Relaxed structures from a DFT study of the As vacancy at the perfect screw dislocation in GaAs (F-43m)

They can include metastable forms and reference structures, such as a clean host or a free molecule. Learned potentials proposed many of the starting structures, and made any amorphous part.

The defect in the dipole's cell (As287Ga288, charge -2, net moment 1 μB), relaxed in r2SCAN:
575
Lattice="21.2493 -19.6576 2.0034 20.655 19.6576 -2.0062 0 0 16.0337" pbc="T T T"
Ga 30.113 10.22 -0.974
As 13.842 9.358 -0.752
As 27.791 9.429 -0.765
Ga 13.842 6.904 -0.683
As 25.49 6.157 -0.581
Ga 16.157 10.188 -0.595
Ga 23.134 10.249 -0.573
As 16.149 12.641 -0.552
Ga 25.433 13.545 -0.594
As 18.52 6.121 -0.51
Ga 20.834 6.957 -0.497
As 20.817 9.414 -0.531
As 23.117 12.708 -0.504
Ga 18.458 13.477 -0.463
Ga 18.553 3.668 -0.37
As 18.429 15.93 -0.309
Ga 20.727 16.78 -0.283
Ga 40.687 0.395 0.039
As 20.639 19.23 -0.018
Ga 33.446 0.353 0.138
Ga 5.779 0.48 0.116
Ga 30.727 0.005 0.349
Ga 14.123 -2.955 0.377
Ga 28.015 -2.795 0.424
As 5.686 2.921 0.386
Ga 35.974 3.622 0.463
Ga 8.002 3.7 0.617
As 11.853 -3.884 0.692
As 33.662 2.814 0.659
As 8.011 6.167 0.726
As 30.416 -6.906 0.811
Ga 11.811 -6.301 0.773
Ga 31.297 6.926 0.895
As 10.338 9.415 0.968
As 31.293 9.392 0.98
As 9.461 -6.978 1.119
Ga 10.332 6.955 1.052
Ga 32.712 -6.036 1.18
As 32.681 -3.542 1.222
Ga 29.044 3.667 1.151
As 28.98 6.133 1.16
Ga 12.666 10.204 1.2
As 12.73 2.787 1.325
Ga 26.629 10.257 1.277
As 15.021 6.095 1.367
Ga 24.323 6.978 1.428
As 17.327 9.379 1.425
As 24.306 9.438 1.412
As 26.62 12.725 1.361
Ga 14.975 13.463 1.441
Ga 7.036 -2.773 1.531
As 26.711 2.871 1.534
Ga 15.036 3.637 1.513
As 22.004 6.147 1.513
Ga 17.339 6.924 1.47
Ga 19.642 10.214 1.475
As 19.625 12.669 1.533
Ga 21.934 13.508 1.526
As 4.737 -3.649 1.59
Ga 35.003 -2.896 1.631
Ga 22.035 3.689 1.644
As 10.711 -0.568 1.66
As 19.724 2.848 1.669
As 21.894 15.962 1.691
Ga 26.763 0.401 1.827
As 24.445 -0.398 1.941
Ga 12.947 0.371 1.913
As 17.514 -0.451 2.014
As 34.893 -0.447 1.989
Ga 2.264 0.431 2.013
Ga 19.815 0.4 1.952
As 6.95 -0.336 2.1
Ga 37.207 0.382 2.053
As 19.992 -16.811 2.306
Ga 22.296 -15.96 2.314
As 22.207 -3.689 2.273
Ga 17.573 -2.903 2.265
Ga 24.515 -2.837 2.303
As 22.28 -13.504 2.446
As 19.928 -6.985 2.435
Ga 22.241 -6.141 2.433
As 15.271 -3.752 2.398
As 37.17 2.824 2.415
Ga 4.527 3.728 2.408
Ga 17.624 -12.74 2.501
Ga 24.592 -12.663 2.514
As 17.623 -10.281 2.545
As 24.595 -10.205 2.539
Ga 19.935 -9.442 2.49
Ga 15.279 -6.208 2.536
As 15.312 -13.57 2.607
As 26.919 -6.903 2.589
As 29.296 -3.624 2.573
Ga 10.609 -2.916 2.612
Ga 26.91 -9.354 2.667
As 9.175 3.012 2.719
Ga 12.964 -9.487 2.761
As 12.969 -7.033 2.773
Ga 29.252 -6.078 2.765
Ga 32.48 3.647 2.751
Ga 30.133 0.499 2.882
As 32.475 6.111 2.852
Ga 30.117 10.232 3.032
Ga 9.07 0.607 3.068
As 11.525 6.113 3.127
As 33.911 -7.001 3.183
Ga 8.289 -6.107 3.187
As 30.151 2.929 3.182
Ga 11.526 3.646 3.222
Ga 27.818 6.947 3.215
As 27.799 9.419 3.241
Ga 31.621 -2.91 3.342
Ga 13.845 6.926 3.328
As 13.832 9.385 3.259
As 8.312 -3.634 3.364
As 25.49 6.16 3.419
Ga 16.154 10.193 3.414
Ga 23.129 10.242 3.434
Ga 25.428 13.536 3.407
Ga 25.526 3.7 3.522
As 18.511 6.112 3.498
Ga 20.828 6.95 3.509
As 20.812 9.407 3.477
As 16.142 12.647 3.457
As 23.113 12.7 3.503
Ga 18.453 13.481 3.548
As 36.22 -3.744 3.595
As 16.223 2.815 3.579
Ga 18.54 3.656 3.638
Ga 38.515 -2.904 3.721
Ga 3.538 -2.841 3.656
As 23.209 2.877 3.66
As 18.423 15.936 3.709
Ga 20.721 16.784 3.735
As 27.963 -0.353 3.87
Ga 23.288 0.426 3.918
As 38.451 -0.453 3.989
As 3.376 -0.4 4
As 20.992 -0.424 3.969
Ga 16.272 0.374 3.957
Ga 40.739 0.396 4.028
As 20.63 19.233 4.021
As 13.941 -0.481 4.064
Ga 33.919 0.349 4.128
Ga 5.644 0.435 4.081
Ga 21.043 -2.873 4.245
As 23.474 -16.776 4.293
Ga 18.821 -15.999 4.347
As 18.74 -3.725 4.282
Ga 18.764 -6.18 4.433
As 25.706 -3.643 4.367
Ga 14.077 -2.927 4.383
Ga 28.022 -2.783 4.413
As 31.699 -0.603 4.388
As 5.705 2.904 4.396
As 18.802 -13.541 4.483
As 25.76 -13.476 4.525
Ga 21.112 -12.699 4.461
As 21.107 -10.242 4.496
Ga 23.422 -9.4 4.527
As 16.454 -7.021 4.526
As 23.415 -6.944 4.463
Ga 25.733 -6.098 4.547
Ga 35.975 3.627 4.48
Ga 16.457 -9.476 4.566
Ga 14.142 -12.763 4.656
Ga 28.074 -12.652 4.693
As 14.146 -10.309 4.718
As 28.078 -10.202 4.695
As 11.743 -3.665 4.677
As 33.676 2.781 4.659
Ga 7.994 3.833 4.677
As 30.418 -6.968 4.836
Ga 11.758 -6.152 4.773
As 7.987 6.253 4.751
Ga 30.406 -9.416 4.925
Ga 31.289 6.934 4.91
As 10.341 9.411 4.986
As 31.289 9.398 4.987
As 9.451 -6.957 5.134
Ga 10.335 6.958 5.063
Ga 32.773 -6.298 5.203
As 28.974 6.134 5.2
As 32.813 -3.891 5.287
Ga 28.98 3.66 5.271
Ga 12.671 10.18 5.252
Ga 26.62 10.258 5.275
As 12.725 2.738 5.365
As 15.013 6.084 5.379
Ga 24.319 6.972 5.434
As 17.323 9.377 5.435
As 24.303 9.432 5.418
As 26.606 12.718 5.367
Ga 7.053 -2.814 5.507
Ga 15.035 3.617 5.533
As 22.001 6.145 5.518
Ga 17.335 6.917 5.481
Ga 19.641 10.213 5.484
As 19.624 12.671 5.544
Ga 14.98 13.443 5.468
Ga 21.937 13.511 5.535
As 4.74 -3.665 5.593
Ga 35.075 -2.961 5.625
As 26.658 2.9 5.552
Ga 22.035 3.69 5.646
Ga 9.033 0.554 5.677
As 19.724 2.848 5.671
As 21.899 15.968 5.703
Ga 26.75 0.454 5.824
Ga 19.801 0.397 5.921
As 17.511 -0.459 5.957
As 35.138 -0.517 6.014
As 6.823 -0.392 6.034
As 24.438 -0.389 5.957
Ga 12.856 0.332 6.129
Ga 2.267 0.43 6.066
Ga 37.372 0.366 6.065
As 20.006 -16.811 6.312
Ga 22.305 -15.965 6.32
As 22.21 -3.686 6.284
Ga 17.561 -2.908 6.257
Ga 24.519 -2.831 6.312
As 19.927 -6.984 6.448
Ga 22.24 -6.14 6.444
As 15.261 -3.76 6.378
As 37.191 2.806 6.412
Ga 4.525 3.725 6.392
As 22.286 -13.509 6.454
Ga 17.627 -12.738 6.512
Ga 24.596 -12.665 6.524
As 24.589 -10.212 6.547
Ga 19.936 -9.44 6.501
Ga 15.276 -6.214 6.531
As 15.317 -13.569 6.625
As 17.623 -10.279 6.559
As 26.902 -6.932 6.592
As 29.227 -3.663 6.565
Ga 12.96 -9.484 6.738
Ga 26.908 -9.386 6.671
As 12.959 -7.028 6.721
As 9.169 2.87 6.653
Ga 29.227 -6.113 6.765
Ga 10.608 -3.016 6.825
Ga 32.44 3.618 6.781
As 31.66 -0.614 6.95
As 32.463 6.092 6.854
Ga 30.112 10.227 7.044
As 10.698 -0.589 7.081
As 11.51 6.106 7.135
Ga 8.27 -6.116 7.206
Ga 31.568 -3.038 7.171
Ga 11.481 3.644 7.201
Ga 27.791 6.994 7.218
As 27.785 9.446 7.246
As 33.917 -7.037 7.274
As 30.121 2.856 7.266
Ga 13.84 6.904 7.345
As 13.836 9.36 7.289
As 8.27 -3.656 7.403
As 25.48 6.166 7.433
Ga 16.155 10.184 7.43
Ga 23.137 10.245 7.443
Ga 25.435 13.539 7.421
As 18.522 6.12 7.508
Ga 20.839 6.953 7.521
As 20.819 9.41 7.486
As 16.141 12.638 7.483
As 23.118 12.704 7.513
As 36.213 -3.767 7.639
As 16.253 2.819 7.596
Ga 18.559 3.666 7.649
Ga 25.505 3.708 7.57
Ga 18.45 13.476 7.563
Ga 38.505 -2.913 7.746
Ga 3.549 -2.835 7.663
As 23.191 2.879 7.673
As 18.412 15.929 7.731
Ga 20.712 16.778 7.747
As 27.768 -0.413 7.915
Ga 33.793 0.295 7.94
Ga 23.234 0.427 7.916
As 3.467 -0.39 8.027
As 20.936 -0.424 7.973
Ga 16.444 0.382 7.963
As 20.619 19.226 8.035
As 14.196 -0.501 8.053
As 38.44 -0.468 8.067
Ga 40.715 0.391 8.072
Ga 5.773 0.478 8.14
Ga 21.023 -2.873 8.246
As 23.47 -16.774 8.31
As 18.719 -3.722 8.286
Ga 29.967 0.556 8.261
Ga 18.83 -15.997 8.354
Ga 18.75 -6.178 8.441
As 25.689 -3.664 8.374
Ga 14.124 -2.953 8.395
As 5.683 2.92 8.406
As 18.807 -13.542 8.49
As 25.762 -13.477 8.538
Ga 21.115 -12.702 8.467
As 21.106 -10.247 8.504
Ga 23.418 -9.406 8.537
As 16.439 -7.017 8.536
As 23.407 -6.954 8.471
Ga 28.009 -2.829 8.465
Ga 35.966 3.594 8.468
Ga 16.444 -9.476 8.576
Ga 25.722 -6.114 8.554
As 33.664 2.724 8.636
Ga 8 3.698 8.636
Ga 14.128 -12.755 8.665
Ga 28.07 -12.632 8.738
As 14.125 -10.288 8.725
As 28.075 -10.186 8.722
As 11.854 -3.881 8.709
As 8.009 6.164 8.747
As 30.401 -6.954 8.843
Ga 11.812 -6.298 8.791
Ga 30.408 -9.408 8.938
Ga 31.297 6.94 8.922
As 10.334 9.409 8.995
As 31.295 9.404 8.998
As 9.461 -6.973 9.137
Ga 10.331 6.95 9.075
Ga 32.713 -6.161 9.219
As 28.952 6.235 9.205
Ga 12.655 10.216 9.246
As 32.696 -3.704 9.294
As 12.732 2.787 9.344
Ga 28.973 3.808 9.261
Ga 26.63 10.256 9.302
As 15.023 6.095 9.391
As 17.329 9.378 9.448
As 24.308 9.437 9.432
As 26.622 12.723 9.379
Ga 7.036 -2.774 9.549
Ga 15.039 3.637 9.534
As 22.008 6.144 9.535
Ga 17.342 6.922 9.49
Ga 24.326 6.977 9.455
Ga 19.644 10.212 9.493
Ga 14.957 13.471 9.472
Ga 21.935 13.505 9.544
As 4.738 -3.655 9.608
Ga 35.011 -2.93 9.629
As 26.678 2.891 9.561
As 19.625 12.667 9.554
As 10.714 -0.566 9.677
As 19.731 2.847 9.692
Ga 22.043 3.685 9.674
As 21.892 15.959 9.712
Ga 12.951 0.372 9.931
Ga 26.613 0.421 9.88
As 17.52 -0.451 10.037
As 34.858 -0.499 10.008
As 24.34 -0.404 9.971
Ga 2.249 0.428 10.049
Ga 19.823 0.399 9.984
As 6.951 -0.337 10.119
Ga 37.171 0.35 10.071
As 19.999 -16.814 10.327
Ga 22.3 -15.961 10.335
As 22.185 -3.698 10.283
Ga 17.576 -2.904 10.284
Ga 24.486 -2.844 10.31
Ga 22.229 -6.149 10.449
As 15.272 -3.751 10.416
As 37.152 2.8 10.426
Ga 4.524 3.727 10.428
As 22.28 -13.506 10.465
Ga 17.618 -12.752 10.516
Ga 24.59 -12.666 10.533
Ga 19.929 -9.45 10.507
As 19.919 -6.994 10.452
As 15.306 -13.593 10.618
As 17.617 -10.291 10.562
As 24.589 -10.209 10.558
As 26.904 -6.911 10.603
Ga 15.281 -6.206 10.554
As 29.254 -3.628 10.577
Ga 10.612 -2.914 10.63
Ga 26.902 -9.36 10.685
As 9.176 3.013 10.737
Ga 12.967 -9.481 10.78
As 12.97 -7.029 10.791
Ga 29.229 -6.079 10.774
Ga 30.113 0.545 10.775
Ga 32.476 3.617 10.771
As 32.481 6.09 10.856
Ga 9.073 0.608 11.084
As 11.526 6.114 11.148
Ga 30.119 10.237 11.055
Ga 8.291 -6.106 11.205
As 30.14 2.959 11.198
Ga 11.526 3.647 11.242
As 33.887 -6.985 11.263
Ga 31.559 -2.82 11.284
Ga 27.811 6.971 11.282
As 13.831 9.393 11.289
As 27.797 9.437 11.28
As 8.315 -3.633 11.381
Ga 13.844 6.931 11.351
Ga 16.154 10.2 11.433
Ga 25.431 13.534 11.425
As 18.515 6.109 11.517
As 25.49 6.165 11.453
Ga 20.832 6.948 11.529
As 20.816 9.405 11.494
Ga 23.132 10.24 11.454
As 16.137 12.653 11.48
As 23.116 12.697 11.519
As 36.16 -3.739 11.65
As 16.228 2.812 11.597
Ga 25.538 3.703 11.574
Ga 18.448 13.485 11.565
Ga 3.537 -2.845 11.674
As 23.22 2.877 11.698
Ga 18.545 3.653 11.66
As 18.408 15.939 11.725
Ga 20.708 16.783 11.75
Ga 38.462 -2.904 11.754
As 27.936 -0.326 11.826
As 3.377 -0.404 12.023
As 20.999 -0.423 12.014
Ga 16.277 0.372 11.979
Ga 23.298 0.427 11.991
As 20.613 19.233 12.034
As 13.945 -0.481 12.083
As 38.347 -0.459 12.059
Ga 33.685 0.265 12.138
Ga 5.645 0.436 12.1
Ga 40.662 0.386 12.072
As 23.469 -16.778 12.317
As 18.742 -3.726 12.302
Ga 21.046 -2.874 12.268
As 31.468 -0.644 12.34
Ga 18.803 -16.012 12.361
As 25.673 -3.642 12.364
Ga 14.081 -2.926 12.402
Ga 27.97 -2.755 12.404
As 5.707 2.906 12.414
As 18.793 -13.552 12.499
As 25.759 -13.476 12.544
Ga 21.104 -12.706 12.478
As 21.101 -10.248 12.514
Ga 23.415 -9.403 12.545
As 16.454 -7.023 12.544
As 23.407 -6.947 12.478
Ga 18.763 -6.181 12.452
Ga 35.941 3.6 12.49
Ga 16.455 -9.48 12.584
Ga 25.722 -6.094 12.56
Ga 14.141 -12.771 12.668
Ga 28.073 -12.646 12.711
As 14.147 -10.315 12.733
As 28.077 -10.194 12.713
As 11.746 -3.662 12.695
As 33.652 2.736 12.672
Ga 7.996 3.837 12.694
As 30.407 -6.944 12.845
Ga 11.76 -6.15 12.791
As 7.989 6.26 12.768
Ga 30.402 -9.395 12.942
Ga 31.295 6.925 12.925
As 10.34 9.429 12.999
As 31.293 9.391 13.001
Ga 10.335 6.972 13.079
As 9.453 -6.953 13.153
As 28.995 6.099 13.235
Ga 32.721 -6.159 13.259
Ga 12.661 10.224 13.266
Ga 26.619 10.264 13.309
As 32.661 -3.726 13.364
As 12.724 2.737 13.381
Ga 29.058 3.603 13.351
As 15.017 6.078 13.392
As 17.327 9.376 13.448
As 24.303 9.433 13.441
As 26.606 12.722 13.392
Ga 7.057 -2.815 13.522
Ga 15.035 3.613 13.548
As 22.002 6.146 13.541
Ga 17.336 6.918 13.496
Ga 24.32 6.973 13.464
Ga 19.643 10.213 13.498
Ga 14.971 13.475 13.482
Ga 21.941 13.511 13.548
As 4.745 -3.667 13.607
As 26.707 2.891 13.588
As 19.629 12.671 13.554
Ga 34.959 -2.924 13.672
Ga 9.036 0.555 13.692
As 19.727 2.847 13.694
Ga 22.039 3.69 13.674
As 21.905 15.968 13.708
Ga 26.898 0.444 13.897
As 17.515 -0.46 13.982
As 6.828 -0.392 14.048
As 24.535 -0.377 14.01
Ga 19.805 0.396 13.957
As 34.854 -0.496 14.134
Ga 12.854 0.331 14.145
Ga 37.158 0.343 14.135
Ga 2.256 0.431 14.079
As 19.982 -16.818 14.333
Ga 22.289 -15.971 14.338
As 22.22 -3.68 14.305
Ga 17.566 -2.909 14.278
Ga 24.531 -2.822 14.334
As 15.265 -3.76 14.397
As 37.15 2.8 14.437
Ga 4.524 3.729 14.407
As 22.28 -13.512 14.471
Ga 17.616 -12.748 14.528
Ga 24.592 -12.664 14.542
Ga 19.933 -9.443 14.519
As 19.93 -6.984 14.467
Ga 15.278 -6.215 14.549
Ga 22.244 -6.137 14.463
As 29.174 -3.602 14.517
As 15.306 -13.588 14.637
As 17.62 -10.286 14.576
As 24.591 -10.208 14.564
As 26.909 -6.912 14.603
Ga 26.91 -9.369 14.686
As 12.961 -7.029 14.737
As 9.17 2.871 14.668
Ga 12.962 -9.487 14.753
Ga 29.232 -6.056 14.765
Ga 10.608 -3.016 14.842
Ga 32.425 3.613 14.787
As 32.47 6.088 14.867
Ga 31.364 -2.459 15.135
As 10.697 -0.59 15.098
As 11.51 6.109 15.147
Ga 8.27 -6.116 15.226
Ga 11.481 3.647 15.215
Ga 27.81 6.97 15.241
As 33.901 -6.98 15.286
As 30.232 2.581 15.254
As 8.271 -3.656 15.421
As 16.249 2.817 15.611
Ga 25.526 3.695 15.584
As 36.185 -3.737 15.651
Ga 3.553 -2.834 15.673
As 23.206 2.876 15.694
Ga 38.482 -2.909 15.76
Ga 23.283 0.422 15.943
As 3.475 -0.388 16.03
As 20.969 -0.419 15.997
As 28.127 -0.371 15.976
Ga 16.436 0.38 15.979
As 14.191 -0.503 16.069
As 38.399 -0.461 16.063
As 23.466 -16.773 16.324
As 18.729 -3.719 16.307
Ga 21.036 -2.868 16.269
Ga 18.8 -16.011 16.372
As 25.704 -3.654 16.398
As 18.796 -13.551 16.507
Ga 21.106 -12.706 16.483
As 21.106 -10.248 16.52
As 23.417 -6.948 16.489
Ga 18.755 -6.175 16.459
As 25.765 -13.471 16.553
Ga 16.445 -9.474 16.592
Ga 23.42 -9.403 16.553
As 16.442 -7.015 16.553
Ga 25.736 -6.105 16.57
Ga 14.129 -12.757 16.678
As 14.127 -10.289 16.741
As 28.084 -10.169 16.735
Ga 28.074 -12.619 16.753
Ga 30.416 -9.371 16.947
